DFT results

compound & space group & system & theory & remark & result \\
\hline
rhombohedral SrCa$_{8}$Sb$_{6}$ & R-3 & Sn$_\text{Sb}$ defect, 1/12 substitution & HSE & doubtful: it includes the strain energy of another functional's geometry & energy of substitution 2.11 eV \\
Y6GaBi2 & P-62m & neutral Y vacancy (12-fold site), 27-atom cell & r²SCAN & - & electronic DOS in a window of about ±0.4 eV centered on the Fermi energy 1.084 states/eV per atom \\
TiPtPdAu & I-4m2 & (100) surface, 3.9 Å film & HSE & - & work function Φ 5.21 eV \\
trigonal ScAl$_{2}$Si$_{2}$ & P-3m1 & Mn$_\text{Sc}$ defect, x_Mn = 16.7% & HSE & - & spin polarisation of the electronic states near the Fermi level -4.61 %; total spin moment per cell 4.418 μ_B; largest local spin magnetic moment μ$_{spin}$ 4.476 μ_B \\
Mg2ZnS2Se & Cmc21 & (110) surface, 18.0 Å film & HISS & - & valence band maximum below the vacuum level 7.41 eV \\
trigonal FeNi$_{2}$ & P-3m1 & Fe$_\text{Ni}^{0}$ defect, 27-atom supercell & OFR2 & - & electronic DOS in a window of about ±0.4 eV centered on the Fermi energy 0.970 states/eV per atom; spin polarisation of the electronic states near the Fermi level -56.62 %; total spin moment per cell 36.88 μ_B; largest local spin magnetic moment μ$_{spin}$ 2.813 μ_B \\
RbCrVCl6 & P312 & (11-20) surface, 6.2 Å film & HSE & - & valence band maximum below the vacuum level 6.79 eV \\
cubic HfIrSn & F-43m & (110) surface plane, 11.1 Å thick layer & mBEEF & - & work function Φ 4.23 eV \\
orthorhombic BaMgO$_{2}$ & Pnma & (010) surface plane, 5.2 Å thick layer & HISS & - & electron affinity χ 1.31 eV \\
hexagonal Ni$_{3}$Ge & P6$_{3}$/mmc & v$_\text{Ni}^{0}$ defect, 24-atom supercell, Ni-rich conditions & r²SCAN & - & ΔE$_{f}$ 0.83 eV \\
orthorhombic CsMgAgS$_{2}$ & Cmme & S$_\text{Ag}^{0}$ defect, 30-atom supercell, referenced to the pure elements & r2SCAN+D3(BJ) & doubtful: it includes the strain energy of another functional's geometry & ΔE$_{f}$ 1.21 eV \\
tetragonal Au$_{2}$In & I4/mcm & - & PET-OMat-S (machine-learned potential) & - & enthalpy of formation -0.14 eV/atom \\
hexagonal Ru$_{4}$Pt & P6$_{3}$/mmc & - & OFR2 & - & electronic DOS in a window of about ±0.2 eV centered on the Fermi energy 0.965 states/eV per atom \\
AsP$_{3}$ & - & Se$_\text{As}$ defect in a sheet, 1/12 substitution & GGA-PBEsol & - & energy of substitution 0.82 eV \\
orthorhombic Nb$_{2}$W$_{2}$Mo & Fmm2 & (010) surface plane, 4.5 Å thick layer & HSE & - & electronic DOS in a window of about ±0.2 eV centered on the Fermi energy 0.832 states/eV per atom \\
Nb6Mn3O11 & P-3m1 & neutral O vacancy (next to 4 Nb), 40-atom cell, from the pure elements & HSE & not the ground state; doubtful: it includes the strain energy of another functional's geometry & ΔE$_{f}$ 6.56 eV \\